Crystal & Space group & Case & Method & Remark & Result \\
\hline
Hf2Zr2CN3 & R3m & +2% uniaxial strain along [0001] & PBEsol & - & average strain perpendicular to the loading direction -0.517 % \\
CsKH6HfO6 & R3 & - & r²SCAN & doubtful & lattice constant c 12.57 angstrom; average of the 6 shortest interatomic distances from the Hf site 2.089 angstrom \\